Simulation summary

formula & space group & case & functional & remark & result \\
\hline
Zn$_2$Rh$_3$Ti & Cmmm & (010) slab & r2SCAN+rVV10 & - & E$_{surf}$ 2.4 J m⁻² \\
WKBr$_6$ & Cm & - & r2SCAN & - & volumetric mass density 4.14 g/cm3; energy above the lowest-energy combination of other phases 17 meV atom⁻¹; atomisation energy per atom 3.03 eV/atom \\
BiLi$_3$SiO$_5$ & Pna2$_1$ & - & DD-r2SCANH with spin-orbit coupling & - & theoretical band gap 5.1 eV \\
HfNi$_2$Sb & P6$_3$/mmc & - & r2SCAN & - & volumetric mass density 11.15 g/cm3; atomisation energy per atom 5.09 eV/atom; D(E$_F$) 0.66 per eV per atom \\
AuFe$_{53}$ & R32 & - & r2SCAN & - & max. atomic moment 2.97 μB; net magnetization 2.58 T; magnitude of the spin polarization at the Fermi level 65 %; min(E$_{non}$-FM) − E$_{FM}$ 41 meV per magnetic atom \\
BiErBa$_2$O$_6$ & C2/m & - & HSE06 & - & volume per atom 16 Å³ per atom \\
Rh$_4$FeSi$_2$ & R$\bar{3}$m & - & r2SCAN & - & incompressibility 227 GPa \\
Heusler InZrNi$_2$ & Fm$\bar{3}$m & (110) slab & RPBE & on (110), next to Ni and Zr & ΔE‡(N$_2$* dissociation, RPBE) 1.29 eV; RPBE energy barrier for dissociative chemisorption of N$_2$(g) 0.75 eV; transition-state energy E$_{TS}$ for dissociative adsorption of N$_2$ with the RPBE functional 0.75 eV \\